{"compound": "Hf₂N₂O", "space_group": "I4/mmm", "method": "r²SCAN", "lattice parameter along the a axis [Å]": 3.980, "length of lattice vector c [Å]": 10.82}